{"compound": "CaCu₂Si (101̄0)", "space_group": "R3̄m", "system": "4.7 Å film", "method": "HSE06", "computed band gap [eV]": 0.00}
{"compound": "Sc₆Se₂TeS₃", "space_group": "C2", "method": "PBEsol", "computed band gap [eV]": 0.00}
{"compound": "IrNiO₄ (001)", "space_group": "P2/c", "system": "7.5 Å film", "method": "HSE06", "remark": "doubtful", "computed band gap [eV]": 0.69}
{"compound": "Sc6SiSe5", "system": "(010) film, about 12 Å thick ({110} on the underlying cubic axes), with Fe for the outermost Sc", "method": "HSE06", "computed band gap [eV]": 0.00}
{"compound": "Y₃AsS₂ (101̄0)", "space_group": "P3̄m1", "system": "13.6 Å film", "method": "r2SCAN", "computed band gap [eV]": 0.00}
{"compound": "Hf2Zr3TiFeSe2", "space_group": "Cm", "method": "PBEsol", "computed band gap [eV]": 0.00}
{"compound": "Ti₂Pt₃Zn₂ (0001)", "space_group": "R3̄m", "system": "6.6 Å film", "method": "HSE06", "computed band gap [eV]": 0.00}
{"compound": "Ti₂Sn (001)", "space_group": "Cmcm", "system": "6.6 Å film", "method": "HSE06", "computed band gap [eV]": 0.00}